As4SiV4 (Pmc2_1) by r2SCAN+rVV10 -> magnetic moment per atom 0.00 Bohr magnetons per atom
TaNS (Pmmn) by DFT (r2SCAN) -> magnetic moment per atom 0.00 Bohr magnetons per atom
CoPd2Ti (P4/mmm) by DFT (r2SCAN) -> magnetic moment per atom 0.20 Bohr magnetons per atom
S10Sn3Te2 (C2/m) by r2SCAN+rVV10 -> magnetic moment per atom 0.00 Bohr magnetons per atom